Calculations on pyrochlore manganese pyroantimonate with r2SCAN yield a heat of formation of -1.7 eV per atom.

With r2SCAN+rVV10, we obtain for Ni2PdI6 (P-31m) a heat of formation of -0.3 eV per atom.